DFT results

## Ag₂NiSi (P6₃/mmc)
MACE-MPA-0 (machine-learned potential) results
bulk modulus: 100 GPa